First-principles data

When CF4 adsorbed on fluorinated monoclinic HfO2(001), with 7.6 bridging F per nm² (coverage 0.95 per nm², intact) is calculated with r2SCAN+rVV10 (remark: one of several forms of this termination; the surface is metastable, as it has a lower form), the minimum F-Hf distance between adsorbate F and surface Hf is 2.55 Å and the largest Δd(C-F) on adsorption is 0.035 Å.